Calculated properties

[r²SCAN] zinc blende SiGe(110) slab, H-passivated thin film, t = 3.9 Å: electron affinity = 2.70 eV
[r²SCAN+rVV10] 2H-tin disulfide (P-3m1), two-dimensional crystal, 1 monolayer: electron affinity = 5.17 eV [expt.: SnS2 (P-3m1): electron affinity 4.2 eV]
[WC] Y2Si2O7, (110) film, about 11 Å thick: electron affinity = 2.10 eV
[DFT-LDA] InGaNAs (R3m), (11-20) surface, 5.4 Å film: electron affinity = 4.68 eV
[GGA-PBE] Ga3As2Sb(11-20) slab (P3m1), film thickness 8.2 Å: electron affinity = 3.92 eV
[PBE0@PBE] Ga2AlP3(010) slab (Imm2), film thickness 17.5 Å: electron affinity = 3.76 eV
[PBE+D3(BJ)] Hg6Si2O7 (C2/m), two-dimensional crystal, 1 monolayer: electron affinity = 3.55 eV
[GGA-PBEsol] Mg2ZnO3 (Immm), (001) surface, 18.1 Å film: electron affinity = 2.99 eV
[HSE06@PBE] Ge2SSe (P21/m), two-dimensional crystal, 4 layers thick: electron affinity = 3.41 eV
[WC] BiSbSe3, two-dimensional crystal: electron affinity = 5.12 eV
[GGA-PBEsol] YPO4, (100) film, about 10 Å thick, with Se for the outermost O: electron affinity = 2.74 eV
[GGA-PBE] Rh2O3(II)-type indium(III) oxide(010) slab, film thickness 11.2 Å: electron affinity = 6.08 eV [expt.: In2O3 (Ia-3): electron affinity 4.5 eV]
[DFT-LDA] LiNiO2 (lithium nickel oxide) (C2/m), (100) slab, film thickness 9.5 Å: electron affinity = 6.41 eV
[DFT-LDA] In2SeS (R3m), two-dimensional crystal, 1 monolayer (remark: doubtful): electron affinity = 4.70 eV
[r²SCAN] ZrTiO4 (C2/m), (110) surface, 7.4 Å film: electron affinity = 3.67 eV
[DFT-LDA] WMoTe4 (C2/m), two-dimensional crystal, 2 layers thick: electron affinity = 3.95 eV